cubic BCo6Sc2 (space group No. 225), neutral Vac(Sc) center, relative to the pure elements, supercell of 36 atoms by DFT-r2SCAN (remark: doubtful: the cells may be in different spin or electronic states, so their differences needn't come from the stated change) => ΔEf 1.0 eV